Calculations on Zr2MoHfSi4 in Pmmm, no. 47 with HSE06 yield a lowest zone-centre optic mode frequency (negative when imaginary) of -94.29 cm^-1. With LDA, we obtain for C10H10I4N2Zn in P2_1/c, no. 14 (remark: doubtful: it includes the strain energy of another functional's geometry) a ΔEf of -0.25 eV atom⁻¹. With MS2, we obtain for body-centered cubic Pb ([001] axis strained by +1%, remaining dimensions unchanged) an electronic density of states near the Fermi level (within about 0.2 eV) of 0.592 states/eV per atom and a Fermi velocity averaged over the Fermi surface of 13.23 10⁵ m/s. Calculations on SnIBr2 in C2/m, no. 12 (-3% (001) biaxial strain) with rev-vdW-DF2 yield a mean atomic volume of 40.2 Å³/atom. Calculations on Cu5Ta in Cmmm, no. 65 with PBEsol yield a ΔEf of 0.15 eV atom⁻¹. With PET-OMat-S (machine-learned potential), we obtain for FePt6Cu in P4/mmm a GH of 72.29 GPa, an isotropic Young's modulus in the Voigt–Reuss–Hill (VRH) scheme of 193.2 GPa, a C11 of 261.4 GPa, a C12 of 162.7 GPa, a C13 of 166.1 GPa and a C33 of 262.9 GPa. With LDA, we obtain for ZnIrFe2 in Cmmm, no. 65 (120° spin spiral) a net spin moment of 0.00 Bohr magnetons per atom. Calculations on AgHg4 in I4/m, no. 87 with r2SCAN yield a mean atomic volume of 23.1 Å³/atom. With PBEsol+SOC, we obtain for Lu2Mo2C3 in C2/m (-0.75% biaxial strain in the (001) plane) an electronic density of states near the Fermi level (within about 0.2 eV) of 0.310 states/eV per atom. With EV93, we obtain for HfSrSe3 in Cmcm, no. 63 a me* of 0.28 m₀. With GAM, we obtain for Cu4GeSb3 in Pm-3m, no. 221 a ΔEf of 0.46 eV atom⁻¹. Calculations on B2AsN in R3m, no. 160 with HSE06 (remark: doubtful) yield a theoretical lowest direct bandgap of 0.701 eV. With r2SCAN, we obtain for Hf2OCl5 in I4/mmm, no. 139 (+1% (001) biaxial strain) a strain along the (001) plane normal of -0.259 %. Calculations on TiAl3-type Pt3V (+1.2% (001) biaxial strain) with SevenNet-0 (machine-learned potential) yield an E(ε) − E(0) of 2.663 meV/atom and an average in-plane normal stress (+ tensile, − compressive) of 2.305 GPa. Calculations on Cu2Co2MoTi3 in P4mm, no. 99 with HSE06 yield a bulk modulus B of 180 GPa. With r2SCAN, we obtain for Co4Ir2MoTa in Cmmm, no. 65 (under uniaxial strain of +0.75% in the [001] direction) a net spin moment of 0.29 Bohr magnetons per atom. Calculations on SnPTe3 in Pm, no. 6 (67% unlike-species pairs, Pm ordering) with r2SCAN yield a mean atomic volume of 31.4 Å³/atom. Calculations on L12 Co3Ta in Pm-3m, no. 221 (under uniaxial strain of -1.5% in the [111] direction) with PBEsol+DMFT yield a largest paramagnetic-state d-shell local moment at long times of 0.206 Bohr magnetons, a max. instantaneous d moment of 1.437 Bohr magnetons and a m*/m_band of 1.478. Calculations on a two-dimensional crystal of GeBiSbTe4 with r2SCAN yield a ΔEf of -0.12 eV atom⁻¹. With HSE06, we obtain for Cd4MgIn3 in R-3m a mean atomic volume of 24.5 Å³/atom. With r2SCAN, we obtain for PbPd2Sc2 in P4/mbm, no. 127 (-1.5% (110) biaxial strain) a strain along the (110) plane normal of 1.559 %. With PET-OMat-S (machine-learned potential), we obtain for CoPdNi4 in C2/m a GH of 84.32 GPa, an isotropic Young's modulus in the Voigt–Reuss–Hill (VRH) scheme of 220.2 GPa, an isotropic Poisson ratio (VRH) of 0.305, a vL (polycrystal) of 5.623 km s⁻¹, a polycrystalline shear wave velocity of 2.976 km s⁻¹ and a θD from elastic constants of 437.1 K. With r2SCAN, we obtain for SnRhHf in Pnma, no. 62 a θD from elastic constants of 264.7 K. With rev-vdW-DF2, we obtain for Mo3S4Se2 in P3m1 a mean atomic volume of 19.3 Å³/atom.